- polar o-phase (Pca21) Hf0.5Zr0.5O2 (011) film with 8 layers of metal ions and vacuum on both sides, polarization along the c axis, alternating Hf/Zr layers, coverage of 1 HCl per 37 Å² on each surface: r2SCAN+rVV10 (remark: not checked against measurements; it may have no barrier to the lower form; only metastable) cation interlayer relaxation Δd_7,8 vs. bulk (counted from the P+ surface) -11.4 %
- vacuum-separated HfO2 (100) slab containing 8 cation planes and constructed from the tetragonal structure (space group P42/nmc), indices for (a, b, c) = (3.6, 3.6, 5.2) Å, 4 H2O(ads) per 37 Å² on each side: r2SCAN+rVV10 (remark: not checked against measurements; it may have no barrier to the lower form; some molecules are loosely bound and turn easily; sensitive to the arrangement of H; only metastable) (d_7,8 − d_bulk)/d_bulk for cation planes numbered from the face with higher E_vac -16.6 %
- polar o-phase (Pca21) ZrO2 (011) film with 8 layers of metal ions and vacuum on both sides, polarization along c, per 38 Å² cell: 4 H2O on each side, 1 H⁺ removed from the positive side and added to the negative side: r2SCAN+rVV10 (remark: not checked against measurements) cation interlayer relaxation Δd_7,8 vs. bulk (counted from the P+ surface) -3.9 %